Calculated properties

PW6B95-D3(BJ)//ωB97X-D3(BJ) predicts that the reaction of RuO(NH2)F3 with NH3 to form RuO(NH2)2F2 and HF in the gas phase (remark: the same calculation in ωB97M-V missed its lab check on transition metals' reaction enthalpies) has a 298 K reaction enthalpy of -37.9 kJ mol⁻¹.
RPBE//rev-vdW-DF2 gives Pt(CH3C(O)CHC(CH2)O)(acac) adsorbed on Pt(111) (acac: acetylacetonate) (remark: the same calculation in rev-vdW-DF2 missed its lab check) an E_f (vs. Pt(s), CH4(g), H2O(g), H2(g)) of 14.76 eV.
ωB97M-V with measured sublimation enthalpies gives the reaction Cu(dmap)2(g) + 2 Al(C2H5)3(g) → Cu(s) + 2 Al(C2H5)2(dmap)(g) + 2 C2H4(g) + H2(g) (dmap: 1-dimethylamino-2-propoxide) (remark: this method missed its lab check) a ΔH_298K for the reaction of -3.24 eV.
DFT-PBEsol predicts that a single cobalt adatom on the (110) surface of tantalum whose outermost layer is 25 at.% cobalt (remark: not checked against measurements; a lower route may have been missed; it's partly embedded in the top layer; functionals disagree on its spin; the added element's arrangement is assumed) has an Ea for hopping along the fast-diffusion direction of 1.399 eV and an activation energy for adatom exchange with a surface atom of 0.033 eV.
HSE06-D3(BJ)//r2SCAN+rVV10 with a ωB97M-V cluster correction predicts that the reaction N-H* + YCp3 → N-Y(C5H5)2* + CpH (first ligand exchange) on NH2/NH-terminated β-Si3N4(0001) (6.0 and 6.0 nm⁻², respectively) (in-plane supercell area of 1.50 nm²) (remark: not checked against measurements) has a reactant Ead (negative for exothermic adsorption) of -1.18 eV, an E(separated products) − E(separated reactants) of 0.53 eV, a relative energy of the adsorbed product state before desorption (separated reactants = 0) of -0.12 eV and a volatile by-product desorption energy of 0.65 eV.
LAK on r2SCAN geometries predicts that an O atom (bonded to 3 Ga; 3.39 Å from the defect) at an O vacancy (charge 0; the missing O was bonded to 4 Ga; nearest metals Ga at 1.9 Å, Ga at 1.9 Å, Ga at 2.4 Å, Ga at 2.8 Å and Ga at 3.1 Å) in amorphous In-Ga oxide (In:Ga = 1:5) (remark: such values missed their lab check; a learned potential made the glass; includes a lasting rearrangement of the glass) has a ¹⁷O QCC (C_Q) of 2.94 MHz.
r2SCAN+rVV10 gives a single Ti adatom on Mo(110) under 3% of biaxial compression (remark: not checked against measurements) an Ea for hopping along the fast-diffusion direction of 0.355 eV.
PBEsol on HSE06 geometries gives C on O's site next to Sn on Hf's site in monoclinic HfO2 (P21/c) (charge -1, spin 1/2, on the O site with 4 Hf at a mean 2.20 Å, about C1 symmetry, nucleus: Hf with 6 O at 2.06 to 2.27 Å and 1 C at 2.28 Å, 2.28 Å from the atom with the most spin) (remark: this charge is never the stable one; the isotropic part lacks core polarization) a ¹⁷⁷Hf isotropic hyperfine parameter a_iso of -9.89 MHz and a dipolar ¹⁷⁷Hf hyperfine coupling constant T (A∥ = a_iso + 2T) of -0.39 MHz.